DFT results

[r²SCAN] CaHfF6 in Fm-3m: volumetric mass density = 3.59 g/cm³, energy above the lowest-energy combination of other phases = 26 meV per atom, cohesive energy = 5.85 eV/atom
[r²SCAN+D4] Se2Br in Cm: volumetric mass density = 3.86 g/cm³, energy above the lowest-energy combination of other phases = 99 meV per atom
[r²SCAN] Cs18Cu7O8Te5 in P1: volumetric mass density = 4.21 g/cm³, energy above the lowest-energy combination of other phases = 32 meV per atom, cohesive energy = 3.06 eV/atom, DOS at the Fermi level = 0.30 per eV per atom
[r²SCAN+rVV10] chromium(II) iodide in P-31m: volumetric mass density = 5.45 g/cm³, energy above the lowest-energy combination of other phases = 63 meV per atom, cohesive energy = 2.75 eV/atom, DOS at the Fermi level = 0.48 per eV per atom; vs experiment: CrI2 (phase not stated): density 5.1 g/cm³ (298 K), cohesive energy 2.65 eV per atom (heats of formation)
[r²SCAN+rVV10] Lu2OSe2 in P2_1/c: volumetric mass density = 8.85 g/cm³, cohesive energy = 6.20 eV/atom
[r²SCAN] Rb4CoO2F3 in Cmmm: volumetric mass density = 3.40 g/cm³, energy above the lowest-energy combination of other phases = 90 meV per atom, cohesive energy = 3.81 eV/atom
[r²SCAN+rVV10] Sr2BiTaO6 in P21/c: volumetric mass density = 7.55 g/cm³, energy above the lowest-energy combination of other phases = 25 meV per atom, cohesive energy = 6.02 eV/atom
[r²SCAN] NbRhBe in P-62m: volumetric mass density = 8.62 g/cm³, cohesive energy = 5.72 eV/atom, DOS at the Fermi level = 0.532 per eV per atom
[r²SCAN+U] YNiO3 in R-3: volumetric mass density = 6.18 g/cm³
[r²SCAN+U] sodium nickel oxide in C2/c: volumetric mass density = 4.83 g/cm³, energy above the lowest-energy combination of other phases = 15 meV per atom; vs experiment: NaNiO2 (monoclinic low-temperature form, C2/m): density 4.72 g/cm³
[vdW-DF-cx] PbBr2 in Fm-3m: volumetric mass density = 6.27 g/cm³; vs experiment: PbBr2 (orthorhombic, Pnma): density 6.69 g/cm³ (298 K)
[r²SCAN+U] VReF6 in P4/m: volumetric mass density = 4.77 g/cm³
[GGA-PBE] CePt3Be6 in P63/m: volumetric mass density = 10.23 g/cm³, energy above the lowest-energy combination of other phases = -9 meV per atom, cohesive energy = 4.98 eV/atom, DOS at the Fermi level = 0.55 per eV per atom
[GGA-PBE] yttrium dihydride in Cmce: volumetric mass density = 4.39 g/cm³, energy above the lowest-energy combination of other phases = 157 meV per atom, cohesive energy = 3.46 eV/atom, DOS at the Fermi level = 0.34 per eV per atom; vs experiment: YH2 (Fm-3m): density 4.41 g/cm³
[r²SCAN] NiTlBi3 in P63/mmc: volumetric mass density = 10.70 g/cm³, energy above the lowest-energy combination of other phases = 109 meV per atom, cohesive energy = 2.62 eV/atom, DOS at the Fermi level = 0.66 per eV per atom
[r²SCAN+U+rVV10] CrVTeBr3 in Pmc2_1: volumetric mass density = 5.02 g/cm³, energy above the lowest-energy combination of other phases = 118 meV per atom
[r²SCAN] UCo in Pmma: volumetric mass density = 15.52 g/cm³, cohesive energy = 5.17 eV/atom, DOS at the Fermi level = 1.172 per eV per atom; vs experiment: UCo (body-centered cubic, I213): density 15.37 g/cm³
[r²SCAN+rVV10] ZrGeTe in P4/nmm: volumetric mass density = 7.07 g/cm³, energy above the lowest-energy combination of other phases = -59 meV per atom, cohesive energy = 5.10 eV/atom, DOS at the Fermi level = 0.177 per eV per atom; vs experiment: density 7.66 g/cm³ (tetragonal, X-ray density)
[r²SCAN] Lu3BiO3 in Imm2: volumetric mass density = 9.92 g/cm³, energy above the lowest-energy combination of other phases = 163 meV per atom, cohesive energy = 6.25 eV/atom
[r²SCAN+rVV10] Cd2PoTe in I-42d: volumetric mass density = 6.46 g/cm³, energy above the lowest-energy combination of other phases = 2 meV per atom, cohesive energy = 2.31 eV/atom
[r²SCAN] MoP2O7 in P2_1: volumetric mass density = 3.25 g/cm³, energy above the lowest-energy combination of other phases = -6 meV per atom, cohesive energy = 5.47 eV/atom
[r²SCAN+U] cubic strontium nickel tungstate in Fm-3m: volumetric mass density = 6.92 g/cm³, energy above the lowest-energy combination of other phases = 5 meV per atom; vs experiment: Sr2NiWO6 (tetragonal double perovskite, I4/m): density 6.97 g/cm³ (powder, nanostructure, 292 K, X-ray density, nanocrystalline, 49 nm crystallites, XRD Rietveld refinement)
[r²SCAN] Mg2MnRh in Fm-3m: volumetric mass density = 5.39 g/cm³, energy above the lowest-energy combination of other phases = 61 meV per atom, cohesive energy = 3.30 eV/atom, DOS at the Fermi level = 0.30 per eV per atom
[GGA-PBE] NaMn2O4 in R3m: volumetric mass density = 3.93 g/cm³, cohesive energy = 4.79 eV/atom, DOS at the Fermi level = 0.42 per eV per atom
[r²SCAN] Ti2NiPd in Pmm2: volumetric mass density = 7.49 g/cm³, cohesive energy = 4.94 eV/atom, DOS at the Fermi level = 1.004 per eV per atom
[GGA-PBE] BaMg2 in P6_3/mmc: volumetric mass density = 3.05 g/cm³, energy above the lowest-energy combination of other phases = -21 meV per atom, cohesive energy = 1.72 eV/atom, DOS at the Fermi level = 0.89 per eV per atom
[r²SCAN+U] HgVF4 in C2/m: volumetric mass density = 3.04 g/cm³, energy above the lowest-energy combination of other phases = 66 meV per atom
[r²SCAN] LiAlCr2N4 in Pnnm: volumetric mass density = 5.13 g/cm³, energy above the lowest-energy combination of other phases = 120 meV per atom, cohesive energy = 4.78 eV/atom
[GGA-PBE] Np3Pd2BiAs2 in R-3m: volumetric mass density = 11.21 g/cm³, energy above the lowest-energy combination of other phases = 48 meV per atom, cohesive energy = 4.39 eV/atom, DOS at the Fermi level = 0.94 per eV per atom
[r²SCAN] Ba2CoAsO6 in R-3m: volumetric mass density = 6.42 g/cm³, energy above the lowest-energy combination of other phases = 117 meV per atom, cohesive energy = 5.04 eV/atom, DOS at the Fermi level = 0.29 per eV per atom
[r²SCAN+rVV10] Tl2Hg3Se4 in Pbcn: volumetric mass density = 8.66 g/cm³, energy above the lowest-energy combination of other phases = 17 meV per atom, cohesive energy = 2.29 eV/atom
[r²SCAN+U] LiCo2F8 in P-1: volumetric mass density = 3.59 g/cm³, energy above the lowest-energy combination of other phases = 45 meV per atom